Calculated properties

* WMoS2Se2 (space group P1, No. 1), neutral point defect S_Se (site 4 of 4), supercell size: 24 atoms, reference: pure elements: r2SCAN+D3(BJ) formation energy -0.5 eV
* In4Ga3AlN8 (space group Cm, No. 8), neutral point defect Cu_i, supercell size: 32 atoms, reference: pure elements: r²SCAN formation energy 3.8 eV
* KLiAgI3 (space group Pmm2, No. 25), neutral point defect v_Li, 24-atom host supercell: LDA (remark: doubtful) total spin magnetic moment of the cell 0.001 μ_B, maximum spin magnetic moment on a single atom 0.000 μ_B
* Ga3Al2As5 (space group Cm), Bi substituting for As (site 4 of 5), 1 in 15: PBE+D3(BJ) (remark: doubtful: it includes the strain energy of another functional's geometry) substitution energy 1.2 eV
* SiGe5N8 (space group R-3m, No. 166): PBE electron effective mass m* 0.40 m₀
* CuAlSSe (space group R3m, No. 160): r²SCAN calculated widest gap in the density of states around EF 0.529 eV, calculated energy gap between occupied and unoccupied states 0.529 eV
* galena (lead(II) sulfide) (space group Fm-3m, No. 225), (110) facet, thickness t = 10.4 Å: r²SCAN (remark: doubtful: it includes the strain energy of another functional's geometry) surface energy per unit area 0.6 J/m^2
* InAlO3 (space group Cc, No. 9): PBEsol electron effective mass m* 0.38 m₀
* Ge3C (space group R3m): PBEsol electronic DOS g(EF) 0.141 states/eV per atom
* HfZrTi2O8 (space group I-4m2, No. 119), neutral point defect v_Ti (site 2 of 2), 36-atom host supercell: PW91 total spin magnetic moment of the cell 4 μ_B, maximum spin magnetic moment on a single atom 0.761 μ_B
* Sc2GaAlO6 (space group R3), neutral Al-on-Sc antisite (site 2 of 2), 40-atom cell: PBEsol calculated widest gap in the density of states around EF 4.302 eV, calculated energy gap between occupied and unoccupied states 4.302 eV
* ZrPbSi3Ge5 (space group Imm2, No. 44): r²SCAN formation energy per atom 0.2 eV/atom